DFT results

crystal; symmetry; system; theory; volume [Å³/atom]
SnTi2SiO8; Pmmm, No. 47; external pressure of 8 GPa; rigid-ion Morse (force field); 10